Computed values

Formula & System & Method & Remark & Result \\
\hline
atomic H adsorbed on Al-terminated θ-CuAl2(001) precovered with 9.6 Cl per nm² & 1.46 nm² cell & optB88-vdW//rev-vdW-DF2 & the same calculation in rev-vdW-DF2 missed its lab check on clean surfaces; the surface itself rearranges; the layer has a lower arrangement that the search missed; may include a further rebuilding of the surface & reaction energy of formation from gaseous H2 -0.30 eV; E_ads − E_ads(clean surface), positive if weaker -0.16 eV \\
Ru(PF3)2 on Ru(0001) & - & rev-vdW-DF2 & this method missed its lab check & formation energy taking Ru(s), HF(g), PH3(g) and H2(g) as the reference states -4.45 eV \\
Co/Si-terminated CoSi(100) with adsorbed CH3NHCCH2 & - & r2SCAN+rVV10//rev-vdW-DF2 & the same calculation in rev-vdW-DF2 missed its lab check; the slab's lower magnetic state isn't used & formation energy w.r.t. CH4(g) + NH3(g) + H2(g) 2.82 eV \\
interstitial oxygen in amorphous InGaZnO4 quenched at 3 K/ps & at a site where it rests at charge 0 as a peroxide ion, with O bonded to Zn at 2.05 Å, In at 2.24 Å, In at 2.26 Å, and O bonded to In at 2.13 Å, In at 2.17 Å, Fermi level at the conduction band minimum, against ½O2 & r2SCAN & a learned potential made the glass; not checked against measurements, and a related check on crystals missed; one site in one model & formation energy at charge 0 0.90 eV \\
CN adsorbed on Al-terminated Al3Ti(110) & - & optB88-vdW//rev-vdW-DF2 & the same calculation in rev-vdW-DF2 missed its lab check & formation energy w.r.t. CH4(g) + NH3(g) + H2(g) 1.86 eV \\
chlorine substituting for oxygen in amorphous indium zinc oxide with In:Zn = 2:1 & at an O site originally bonded to Zn at 1.87 Å, In at 2.04 Å, Zn at 2.05 Å, Fermi level at the conduction band minimum, against ½Cl2 and ½O2 & DD-PBE0 & a learned potential made the glass; not checked against measurements; one site in one model & formation energy at charge +1 1.07 eV; formation energy at charge -1 1.77 eV \\
CH2C(O)CHC(CH)O adsorbed on CO-precovered Rh(111) with 6.0 CO per nm² & 1.01 nm² cell & r2SCAN+rVV10//rev-vdW-DF2 & the same calculation in rev-vdW-DF2 missed its lab check on clean surfaces; the slab's lower magnetic state isn't used & formation energy w.r.t. CH4(g) + H2O(g) + H2(g) 6.37 eV; E_ads − E_ads(clean surface), positive if weaker 0.34 eV \\
O vacancy near the amorphous Al2O3/amorphous InGa3Zn2O8 interface & 4.2 Å into the amorphous Al2O3 from interface 1, at a site bonded to 4 Al, Fermi level at the VBM of amorphous InGa3Zn2O8, against O2 molecules & HSE06 & one site in one model; a lower structure may be missing; not checked against measurements & formation energy of the defect with charge q = +2 -1.04 eV \\
CNH on the Si/Ti-terminated C54 TiSi2(131) surface (a < b < c setting) & - & r2SCAN+rVV10//rev-vdW-DF2 & the same calculation in rev-vdW-DF2 missed its lab check & formation energy w.r.t. CH4(g) + NH3(g) + H2(g) 1.51 eV \\
Mo(CO)5 adsorbed on Mo/N-terminated β-Mo2N(001) & - & optB88-vdW//rev-vdW-DF2 & the same calculation in rev-vdW-DF2 missed its lab check & formation energy taking Mo(s), CH4(g), H2O(g) and H2(g) as the reference states 5.19 eV \\
nitrogen substituting for oxygen in amorphous gallium zinc oxide with Ga:Zn = 5:1 & at an O site originally bonded to Ga at 1.82 Å, Ga at 1.84 Å, Ga at 1.95 Å, Fermi level at the conduction band minimum, against ½N2 and ½O2 & r2SCAN & a learned potential made the glass; not checked against measurements, and a related check on crystals missed; a single hole may be bound too weakly; one site in one model; may include the glass's own relaxation & formation energy at charge 0 4.48 eV \\
O at an interstitial site in amorphous In-Ga-Zn oxide (In:Ga:Zn = 1:4:1 at. ratio) & at a site where it rests at charge 0 as a peroxide ion, with O bonded to In at 2.17 Å, In at 2.23 Å, and O bonded to Ga at 1.93 Å, Ga at 2.02 Å, Fermi level at the conduction band minimum, against ½O2 & DD-PBE0 & a learned potential made the glass; not checked against measurements, and a related check on crystals missed; a single hole may be bound too weakly; one site in one model & formation energy at charge -1 -0.33 eV \\
O at an interstitial site in amorphous In-Ga-Zn oxide (In:Ga:Zn = 1:2:1 at. ratio) & at a site where it rests at charge 0 as a peroxide ion, with O bonded to Ga at 1.87 Å, Zn at 2.22 Å, and O bonded to Zn at 1.96 Å, In at 2.15 Å, Fermi level at the conduction band minimum, against ½O2 & DD-PBE0 & a learned potential made the glass; not checked against measurements, and a related check on crystals missed; one site in one model & formation energy at charge 0 1.19 eV; formation energy at charge -2 -1.75 eV \\
MoF adsorbed on Si-terminated tetragonal MoSi2(112) & - & rev-vdW-DF2 & this method missed its lab check; some starts fell apart, so it may be short-lived & formation energy (reference species: Mo(s), HF(g), H2(g)) -1.10 eV \\
interstitial C near the SiO2/4H-SiC interfaces on both polar faces & 0.9 Å into the amorphous SiO2 from interface 2, the C face, (000-1), of 4H-SiC against SiO2, bonded to 2 O + 1 Si at charge +1, bonded to 2 O + 2 Si at charge -2, Fermi level at the VBM of 4H-SiC, against graphite & HSE06 & one site in one model; includes a wider rearrangement of the stack; the defect moves or rebonds away from this site; not converged with the cell's size; not checked against measurements & formation energy of the defect with charge q = -2 9.54 eV \\
interstitial F in amorphous In-Ga-O with an In/Ga atomic ratio of 1/2 & at a site where it rests at charge -1 as a fluoride ion, with F bonded to In at 2.11 Å, Ga at 2.12 Å, In at 2.46 Å, Fermi level at the conduction band minimum, against ½F2 & HISS & a learned potential made the glass; not checked against measurements; one site in one model & formation energy at charge -1 -3.88 eV \\
fluorine incorporated in place of oxygen in an amorphous oxide of In, Ga and Zn in the atomic ratio 10:1:1 & mean over sites, Fermi level at the conduction band minimum, against ½F2 and ½O2 & HSE06 & a learned potential made the glass; not checked against measurements; the sites that gave a value needn't be typical; some sites trap no further electrons; some of its traps are shallow in r2SCAN, and may ionise in a larger cell & formation energy at charge -1 0.89 eV \\
CH2CCH on Cu(111) & - & optB88-vdW//rev-vdW-DF2 & the same calculation in rev-vdW-DF2 missed its lab check & formation energy (reference species: CH4(g), H2(g)) 4.47 eV \\
Hf/N-terminated HfN(100) with adsorbed CHNH & - & rev-vdW-DF2 & this method missed its lab check; the program warned about an electronic state & formation energy w.r.t. CH4(g) + NH3(g) + H2(g) 0.94 eV \\
N on O's site in amorphous In-Ga oxide (In:Ga = 3:1) & at an O site originally bonded to Ga at 1.95 Å, In at 2.14 Å, In at 2.26 Å, In at 2.45 Å, Fermi level at the conduction band minimum, against ½N2 and ½O2 & HSE06 & a learned potential made the glass; not checked against measurements, and a related check on crystals missed; a single hole may be bound too weakly; one site in one model & formation energy at charge 0 5.02 eV \\
ZrCl2 adsorbed on Si-terminated ZrSi2(021) (axes c < a < b) & - & optB88-vdW//rev-vdW-DF2 & the same calculation in rev-vdW-DF2 missed its lab check & formation energy (reference species: Zr(s), HCl(g), H2(g)) -4.57 eV \\
SiH3 on Ir(111) & - & RPBE//rev-vdW-DF2 & the same calculation in rev-vdW-DF2 missed its lab check; some starts fell apart, so it may be short-lived & formation energy (reference species: SiH4(g), H2(g)) -0.63 eV \\
O vacancy near the amorphous HfO2/amorphous In2O3 interface & 6.5 Å into the amorphous In2O3 from interface 1, at a site bonded to 4 In, Fermi level at the VBM of amorphous In2O3, against O2 molecules & r2SCAN & one site in one model; not checked against measurements & formation energy of the defect with charge q = 0 3.81 eV \\
SiH2SiH2 on the silicon-terminated PtSi(011) surface, Miller index referred to axes b < a < c & - & RPBE//rev-vdW-DF2 & the same calculation in rev-vdW-DF2 missed its lab check & formation energy (reference species: SiH4(g), H2(g)) -1.02 eV \\
N2 as a molecular interstitial in an amorphous Ga2O3 matrix & at a site beside a void where it rests at charge 0 as an N2 molecule, with N bonded to no metal, and N bonded to no metal, Fermi level at the conduction band minimum, against N2 gas & DD-PBE0 & a learned potential made the glass; not checked against measurements; without dispersion; one site in one model & formation energy at charge 0 0.73 eV \\
nitrogen incorporated in place of oxygen in an amorphous oxide of In, Ga and Zn in the atomic ratio 2:2:1 & at an O site originally bonded to Ga at 1.89 Å, In at 2.08 Å, In at 2.09 Å, Fermi level at the conduction band minimum, against ½N2 and ½O2 & HSE06 & a learned potential made the glass; not checked against measurements, and a related check on crystals missed; a single hole may be bound too weakly; one site in one model & formation energy at charge 0 4.54 eV \\
Ni/Si-terminated NiSi(111) with adsorbed CH3CH2CH2CH2 & - & optB88-vdW//rev-vdW-DF2 & the same calculation in rev-vdW-DF2 missed its lab check & formation energy (reference species: CH4(g), H2(g)) 1.22 eV \\
chlorine substituting for oxygen in amorphous indium zinc oxide with In:Zn = 5:1 & at an O site originally bonded to Zn at 1.93 Å, In at 2.10 Å, In at 2.14 Å, Fermi level at the conduction band minimum, against ½Cl2 and ½O2 & HISS & a learned potential made the glass; not checked against measurements; one site in one model & formation energy at charge +1 0.76 eV \\
CHCHCHCH(CH)O on Mo(111) & - & optB88-vdW//rev-vdW-DF2 & the same calculation in rev-vdW-DF2 missed its lab check & formation energy w.r.t. CH4(g) + H2O(g) + H2(g) 3.65 eV \\
interstitial O in amorphous Ga-Zn-O with an Ga/Zn atomic ratio of 2/1 & at a site where it rests at charge 0 as a peroxide ion, with O bonded to Zn at 1.94 Å, Ga at 2.20 Å, and O bonded to Ga at 1.90 Å, Zn at 2.00 Å, Fermi level at the conduction band minimum, against ½O2 & DD-PBE0 & a learned potential made the glass; not checked against measurements, and a related check on crystals missed; one site in one model & formation energy at charge 0 1.07 eV; formation energy at charge -2 -2.56 eV \\
interstitial H near the interface of amorphous HfO2 on monolayer MoS2 & 4.3 Å into the amorphous HfO2 from interface 1, bonded to 1 Hf + 1 O at charge +1, bonded to 2 Hf at charge -1, Fermi level at the VBM of monolayer MoS2, against H2 molecules & HISS & one site in one model; its depth differs with its charge; not checked against measurements & formation energy of the defect with charge q = -1 3.61 eV \\
O vacancy near the amorphous Al2O3/amorphous InGaZnO4 interface & 2.0 Å into the amorphous Al2O3 from interface 1, at a site bonded to 2 Al + 1 In, Fermi level at the VBM of amorphous InGaZnO4, against O2 molecules & r2SCAN & one site in one model; not checked against measurements & formation energy of the defect with charge q = +1 3.38 eV; formation energy of the defect with charge q = 0 4.94 eV \\